{"compound": "amorphous (SiO2)0.895(Al2O3)0.066(B2O3)0.039", "method": "r2SCAN+rVV10", "remark": "a learned potential made the glass; the cells have voids; this method failed its lab check; its conductivities tend to be low", "vibrational thermal conductivity at 100 K in the Allen–Feldman model [W/m·K]": 0.446, "vibrational thermal conductivity at 150 K in the Allen–Feldman model [W/m·K]": 0.618, "vibrational thermal conductivity at 200 K in the Allen–Feldman model [W/m·K]": 0.738, "vibrational thermal conductivity at 250 K in the Allen–Feldman model [W/m·K]": 0.825, "vibrational thermal conductivity at 400 K in the Allen–Feldman model [W/m·K]": 0.983, "vibrational thermal conductivity at 500 K in the Allen–Feldman model [W/m·K]": 1.04}
{"compound": "Co80B10Si10 glass", "method": "DFT-r2SCAN", "remark": "a learned potential made the glass; some cells are partly ordered", "harmonic specific heat at 500 K [J g⁻¹ K⁻¹]": 0.465, "harmonic specific heat at 600 K [J g⁻¹ K⁻¹]": 0.472}